First-principles data

## interstitial H in amorphous InGaZnO4 (cooled at 3 K/ps), 168-atom sample no. 6, Fermi level at the conduction band minimum, against ½H2
HSE06 hybrid DFT results
remark: a learned potential made the glass; the activation energy is too high, to judge by measurements
E_f + E_m (lowest formation energy, long-range migration barrier), q = +1: 0.37 eV

## Se-site Cl in free-standing 2H-WSe2 single layer
HSE06 hybrid DFT results
remark: not checked against measurements
formation energy of the neutral defect relative to gas-phase Cl2 and solid Se: 1.49 eV

## O-precovered Ru(0001) (0.25 ML, hcp sites, 2×2), Al atom (bonded to 2 C, and to O and Ru of the surface) of intact adsorbed AlHMe2, θ = 0.99 nm⁻²
r2SCAN ΔSCF on r2SCAN+rVV10 geometries results
remark: its lab check passed, but had no case like this; partly dissociated, with a bond stretched by over 18%; its calibration, in a metal, may not carry over; at best metastable, as a reacted form is lower
E_B(Al 2p3/2) (E_F = 0, calibrated to one experimental line): 72.61 eV

## Ta [Im-3m, cubic], [211] tensile deformation with full transverse and shear relaxation
r2SCAN meta-GGA results
strain energy at 12.5% tensile strain: 120.3 meV per atom
strain energy at 15% tensile strain: 157.4 meV per atom
strain energy at 16.2% tensile strain: 176.5 meV per atom